Simulation summary

## additional O atom in a-TiSi, in one cell, at the highest saddle of the easiest endless path, with nearby atoms Si 1.71, Ti 1.95, Ti 2.25, Ti 2.26, Ti 2.47 Å away
r²SCAN results
remark: a learned potential made the glass
Bader charge on O: -1.55 e
approx. partial volume V_O: 9.4 Å3
largest displacement of any host atom (here Si): 0.52 Å

## a Si dangling bond (backed by three O) near the interface of SiO2 on Si(001) (model 3), 3.6 Å into the amorphous SiO2 from interface 2
TASK results
remark: one site in one model; the same calculation in HSE06 missed its lab check
U_eff (q = 0): 2.09 eV